Computed values

Formula; Symmetry; Case; Method; Remark; Result
interstitial O2 in low-density a-InGaZnO4 (4.75 g/cm³); -; for E_F at the CB minimum and a reservoir of O2 gas, at the edge of a void where it settles at charge 0 as triplet O2, one O having zero metal coordination and its partner attached to Zn at 2.45 Å; DD-PBE0; "a learned potential made the glass; not checked against measurements, and a related check on crystals missed; without dispersion; one site in one model; includes a lasting rearrangement of the glass"; "formation energy (charge -1) -1.25 eV; formation energy (charge -2) -1.79 eV"
amorphous 2:1:3 indium-gallium-zinc oxide; -; "Ga atom (bonded to 5 O; 2.66 Å from the defect) at an O vacancy holding one H (charge -1; as H on metal; the missing O was bonded to 1 In, 2 Ga and 1 Zn; nearest metals Ga at 1.3 Å, In at 1.7 Å, Zn at 2.7 Å, Ga at 3.1 Å and Zn at 3.3 Å)"; HSE06 on r2SCAN geometries; "such values missed their lab check; a learned potential made the glass; metals trap two of the electrons, and in HSE06 such forms are almost never as stable as charge +1"; quadrupole coupling C_Q of ⁷¹Ga 26.0 MHz
SiH2(NHtBu)2 adsorbed on Ru(0001), with a quarter layer of O in hcp hollows (2×2); -; coverage 0.57 per nm², reacted: split into SiC8H20N2 (on O and Ru) and 2 × H (on Ru), 2 Si-H bonds opened; r2SCAN+rVV10; "not checked against measurements; other products may be lower"; reactive adsorption energy from the gas (negative if exothermic) -3.56 eV
reaction Si3H8* + Br* → SiH3SiH2SiH2* + HBr* on Si-terminated ZrSi2(021) (axes c < a < b); -; -; RPBE//rev-vdW-DF2; "not checked against measurements; a pose with a barely broken bond is lower"; reaction energy (each species adsorbed separately) 0.56 eV
Σ35 (513)[11-2] symmetric tilt grain boundary in rock-salt MgO; -; -; HSE; not checked against measurements; grain boundary energy 2.386 J/m²
β-trisilicon tetranitride; -; Pt at an interstitial site (Pt_i), charge-state-specific ground-state geometry; r²SCAN; not checked against measurements; "relaxation volume (charge +1, Fermi level at the valence band top) 3.8 Å³; relaxation volume (charge +1, Fermi level at the conduction band bottom) 6.1 Å³"
wurtzite AlN:Ge with 12.5% cation-site substitution and 4.17% of cation sites vacant for charge compensation; -; zero stress, one Al40Ge6N48 special quasirandom structure (SQS), single-domain; GGA-PBEsol; the same calculation in r2SCAN+rVV10 missed its lab check; "piezoelectric constant d33 6.2 pm/V; piezoelectric constant d31 -2.5 pm/V; piezoelectric constant d15 -3.5 pm/V; piezoelectric constant d33,f of a clamped film (along c) 4.73 pm/V"
Cu (111) surface, no adsorbates; -; etch step CH3F(g) → CH3 (on 3 Cu) + F (on 3 Cu) (CH3F breaking its C-F bond), cell area 0.88 nm²; r2SCAN+rVV10; -; "F-C distance at the transition state (a bond that the reaction breaks) 1.99 Å; lower bound on the transition state's imaginary frequency 499 cm-1"
O-deficient site (V_O) with added N close to the a-HfO2/a-In3GaZn2O8 interface; -; 2.9 Å into the a-In3GaZn2O8 from interface 1; HSE; "one site in one model; not checked against measurements"; "binding energy (positive if bound) relative to a free N atom (charge +1 before and after) 2.83 eV; binding energy (positive if bound) relative to a free N atom (charge 0 before and after) 3.42 eV"
disilicon dinitride oxide; Cmc21, #36; substitutional Al on the Si site (AlSi); DD-RSH-CAM; "a lower state may be missing; the host's gap may be too wide; this method missed its lab check"; "transition level above valence band (+1/0) 1.09 eV; transition level below conduction band (+1/0) 7.01 eV; transition level above valence band (0/-1) 1.83 eV; transition level below conduction band (0/-1) 6.27 eV"
Pd at the Σ3 (110) twist grain boundary in bcc Mo; -; one solute atom per 0.84 nm²; RPBE; only its sign in r2SCAN was checked against measurements; Rice-Wang change in the work of separation per solute atom (negative if embrittling) (solute at its most stable site on either fracture surface) -1.03 eV
one H-for-Si substitution 4.4 Å deep in tetragonal WSi2(112) with Si termination; -; H sits at the side of the vacancy, whose formation is included; rev-vdW-DF2; this method missed its lab check on pure metals; substitution energy (H taken from gaseous ½ H2, Si returned to solid Si) 2.21 eV